{"compound": "monoclinic CsKNaH3", "space_group": "No. 11", "method": "r2SCAN shifted to the HSE06 gap", "direct absorption edge (α = 1 μm⁻¹) [eV]": 4.15, "computed offset of the absorption onset above the band gap [eV]": 0.34, "direct absorption edge (α = 10 μm⁻¹) [eV]": 4.51, "direct absorption coefficient at 589 nm [per μm]": 0.00, "ideal solar cell efficiency for a 0.5 μm thick absorber with direct absorption only [%]": 0.0}